{"compound": "Rb2Ba2V3F12", "space_group": "R-3m", "method": "r²SCAN+U", "calculated density [g/cc]": 4.64, "decomposition energy (negative if stable) [meV atom⁻¹]": 95}
{"compound": "orthorhombic V2O3F", "space_group": "No. 74", "method": "r²SCAN+U+rVV10", "calculated density [g/cc]": 4.50, "experiment": "V2O3F (rutile, P42/mnm): density 4.57 g/cm³ (X-ray density, X-ray cell)"}
{"compound": "rhombohedral P2Br2Cl5", "space_group": "No. 146", "method": "r²SCAN+D4", "calculated density [g/cc]": 2.37, "decomposition energy (negative if stable) [meV atom⁻¹]": 39}
{"compound": "orthorhombic Li2WO4 (lithium tungsten oxide)", "space_group": "No. 70", "method": "DFT (PBE)", "calculated density [g/cc]": 3.86, "decomposition energy (negative if stable) [meV atom⁻¹]": 2, "energy of cohesion [eV/atom]": 5.71}
{"compound": "LiBi3O4Br2", "space_group": "Amm2", "method": "r²SCAN+rVV10", "calculated density [g/cc]": 7.59, "decomposition energy (negative if stable) [meV atom⁻¹]": -48, "energy of cohesion [eV/atom]": 3.82}
{"compound": "Mn3GeTe2", "space_group": "R-3m", "method": "DFT (r2SCAN)", "calculated density [g/cc]": 6.31, "decomposition energy (negative if stable) [meV atom⁻¹]": 142, "energy of cohesion [eV/atom]": 3.32, "total density of states (TDOS) at EF [per eV per atom]": 0.20}
{"compound": "monoclinic Zr2AgNaF11", "space_group": "No. 12", "method": "DFT (r2SCAN)", "calculated density [g/cc]": 3.77, "decomposition energy (negative if stable) [meV atom⁻¹]": 27, "energy of cohesion [eV/atom]": 5.03}
{"compound": "LiPtIn2", "space_group": "Fm-3m", "method": "DFT (PBE)", "calculated density [g/cc]": 9.87, "decomposition energy (negative if stable) [meV atom⁻¹]": -22, "energy of cohesion [eV/atom]": 3.44, "total density of states (TDOS) at EF [per eV per atom]": 0.25}